Calculated properties

| Crystal | Space group | Case | Method | Remark | Result | measured |
|---|---|---|---|---|---|---|
| orthorhombic intermetallic La4Ag6CuNi | Fmm2, orthorhombic | - | HSE06 | doubtful: it includes the strain energy of another functional's geometry | energy of mixing from La2Ag3Cu and La2Ag3Ni in the Pmm2 structure 1.169 meV/atom | - |
| orthorhombic ordered Hg0.5Zn0.5Te | Pmn21, orthorhombic | (100)-oriented surface, t_film = 6.6 Å | PBEsol | - | electron affinity 3.86 eV | - |
| orthorhombic intermetallic Fe2Pd6Cu | Fmmm, orthorhombic | (100)-oriented surface, t_film = 5.8 Å | HSE06 | - | computed band gap 0.00 eV | - |
| tetragonal intermetallic CaNbPd6 | P4/mmm, tetragonal | neutral vacancy on the palladium sublattice (next to 2 Ca, 2 Nb and 8 Pd), 32-atom supercell | HSE06 | doubtful | density of states within about 0.4 eV of the Fermi level 0.225 states/eV per atom | - |
| HfO2 | P42/nmc | (100) surface, 7.1 Å film | PBE0@PBE | doubtful: the cells may differ in a second way, such as a distortion that only some of them made, so their differences needn't come from the stated change | computed smallest direct gap 6.220 eV | bulk HfO2 (phase not stated): smallest direct gap 5.9 eV |
| SnAs (tin arsenide) | - | phosphorus substituting for arsenic in a sheet, site fraction 1/18 | HSE06 | - | lattice constant a 4.033 Å; height between the outermost atoms 5.297 Å; mean distance from the doped site to its 3 nearest neighbours 2.542 Å; change in area per atom -0.374 % | - |
| orthorhombic Cd3PbSe3Te | Pmm2, orthorhombic | neutral lead-on-cadmium antisite defect (next to 2 Se and 2 Te), pure-element reservoirs, 32-atom supercell | HSE06 | - | defect formation energy 1.06 eV | - |
| orthorhombic CrSbSe3 (chromium antimony triselenide) | Pnma, orthorhombic | - | PBEsol+DMFT | - | largest lasting moment of a d shell in the paramagnet 3.242 μB; largest instantaneous moment of a d shell 3.444 μB | - |